Q: What does HSE06 on r²SCAN geometries give for an O atom (bonded to 2 In and 1 Zn at 2.06 to 2.11 Å) in a-InGaZnO₄ (cooling rate 3 K/ps) (quenched structure 1, no defects) (remark: such values missed their lab check; a learned potential made the glass)?
A: The ¹⁷O C_Q is 6.07 MHz.